At the DFT-PBEsol level, a Mg<sub>Si</sub> center in zincblende SiC (charge state -2) shows an on-site force constant of Mg (in any direction) of 14.1 eV/Å².

According to DFT-PBEsol, a Mg<sub>C</sub> center in C (space group Fd-3m) (charge state -2) (remark: from a small supercell, whose images affect the defect strongly) has an on-site force constant of Mg (in any direction) of 32.0 eV/Å².